{"formula": "amorphous InNbO_x with In/Nb = 5/1 (atomic ratio)", "xc": "DFT-HSE06", "remark": "a learned potential made the glass; not checked against measurements; this method's gaps are too narrow, to judge by measurements on In-Ga-Zn oxides; larger cells give narrower gaps", "computed gap measured between the tail states [eV]": 2.71}
{"formula": "H/Si(100)-(2×1) at one H per dimer atom", "case": "reaction Si-H* + HfCl4 → Si-Cl* + HfHCl3, A = 1.18 nm² per cell", "xc": "r2SCAN+rVV10", "dTS(Si–Cl) of the bond formed in the reaction [Å]": 2.27, "dTS(Hf–H) of the bond formed in the reaction [Å]": 1.89, "Si–H separation at the saddle point for the bond that breaks [Å]": 1.91, "Hf–Cl separation at the saddle point for the bond that breaks [Å]": 2.59, "TS imaginary frequency (lower bound) [cm^-1]": 34, "ΔZPE‡ relative to the separated reactants [eV]": -0.01}
{"formula": "bare TiN(100)", "case": "F atom (bonded to Mo; 2.7 Å above the adsorbate-free surface's top heavy atom) of intact adsorbed MoF6, coverage 0.86 per nm²", "xc": "PBEsol ΔSCF on r2SCAN+rVV10 geometries", "remark": "not checked against measurements", "F 1s XPS chemical shift referenced to F bonded to Mo in the free MoF6 molecule after addition of the adsorbate-free surface's work function [eV]": -6.73}
{"formula": "aqueous [Zr(C6H5O7)(OH)(H2O)4]", "case": "square antiprismatic, singlet, ligand bound by 1 alcohol O and 2 carboxyl O, protonated at carboxyl O; ligand, in any protonation state: citrate", "xc": "B3LYP-D4/C-PCM with no outer waters", "maximum harmonic frequency ω_max [cm^-1]": 3831}
{"formula": "the gas-phase reaction Nb(OiPr)5 + H2O → Nb(OH)(OiPr)4 + iPrOH", "xc": "r2SCAN-D4//PBE0-D3(BJ)", "remark": "not checked against measurements; the saddle lies below the separated products; the reactants first form a complex; the barrier from the reactants' complex may be much higher", "ΔH‡ (298 K), one step, relative to separated reactants [kJ/mol]": -29.3}
{"formula": "uncovered monoclinic WO3 (001)", "case": "etch step HCl(g) → Cl (on 1 W) + H (on 1 O) (HCl splitting its H-Cl bond, starting over W and O), surface area of 1.08 nm² per cell", "xc": "ωB97M-V//r2SCAN+rVV10", "remark": "not checked against measurements", "ΔE‡ relative to the adsorbed state [eV]": 0.15, "transition-state energy vs. reactants at infinite separation [eV]": -0.39, "reverse activation energy [eV]": 0.05, "largest cumulative energy rise between any state and a later one on the reaction pathway [eV]": 0.15}
{"formula": "gas-phase reaction Fe(acnac)2 → Fe(acnac) + acnac", "case": "acnac: 4-methylamino-3-penten-2-onato", "xc": "ωB97M(2)//PBE0-D3(BJ)", "remark": "not checked against measurements; a ground state's spin is unsure", "DH_298 (bond dissociation enthalpy) [kJ/mol]": 453.1}
{"formula": "gaseous InMe2(PH3)", "case": "name: dimethyl(phosphine)indium", "xc": "ωB97X-D3(BJ)", "indium–carbon distance (centre to ligand) [Å]": 2.183, "In-P internuclear distance [Å]": 2.783, "θ(C–In–C) [degrees]": 120, "C–In–P valence angle [degrees]": 96}